{"formula": "RhTe", "sg": "P21/c", "xc": "r2SCAN", "450 nm reflectance [%]": 52, "550 nm reflectance [%]": 52, "633 nm reflectance [%]": 55, "650 nm reflectance [%]": 55}
{"formula": "Ta2Ru5Rh", "sg": "Pbam", "xc": "r2SCAN", "lightness (L*)": 79, "CIELAB a*": 5, "CIELAB yellow-blue coordinate b*": -8, "metric chroma C*_ab": 10}